{"compound": "corundum-type In2O3", "space_group": "R-3c, #167", "system": "neutral point defect V_{O}, 40-atom simulation cell", "method": "DFT-r2SCAN", "average outward displacement of the defect's nearest neighbors [Å]": -0.048, "maximum host-atom displacement Δr_max [Å]": 0.216}
{"compound": "SnPbSi4C2Ge4", "space_group": "Cm", "method": "SCAN", "mean density of states in a window of roughly ±0.4 eV centred on EF [states/eV per atom]": 0.155}
{"compound": "hexagonal ordered W0.5Mo0.5STe", "space_group": "P-6m2, #187", "system": "point defect P_{Te}, 1/8 substitution", "method": "r²SCAN+rVV10", "remark": "doubtful: it includes the strain energy of another functional's geometry", "substitutional energy [eV]": 0.17}
{"compound": "orthorhombic InCl", "space_group": "Cmcm, #63", "system": "(001)-oriented surface, film thickness 9.0 Å", "method": "rSCAN", "electron affinity [eV]": 3.30}
{"compound": "hexagonal CsBa2", "space_group": "P6_3/mmc, #194", "method": "DFT-PBEsol", "formation enthalpy [eV/atom]": 0.16}
{"compound": "rock-salt ScSb", "space_group": "Fm-3m, #225", "system": "(001)-oriented surface, film thickness 11.5 Å", "method": "DFT-PBEsol", "work function Φ [eV]": 4.33}
{"compound": "monoclinic YCI", "space_group": "C2/m, #12", "system": "neutral point defect C_{i}, pure-element reservoirs, 24-atom supercell", "method": "PET-OMAD-S (machine-learned potential)", "remark": "doubtful: it includes the strain energy of another functional's geometry", "formation energy [eV]": 2.24}
{"compound": "tetragonal ordered Ge0.1Si0.9", "space_group": "I-4, #82", "system": "point defect P_{Si} (site 1 of 3), 1/27 substitution", "method": "DFT (LDA)", "calculated width of the largest electronic gap close to EF [eV]": 0.550, "calculated HOMO-LUMO gap [eV]": 0.000}